DFT results

PBEsol gives orthorhombic perovskite KNbO3 (+2.4% biaxial strain in the (001) plane, other dimensions held) an E_strained − E_unstrained of 16.43 meV per atom and a direction-averaged in-plane stress σip (positive for tension) of 7.927 GPa.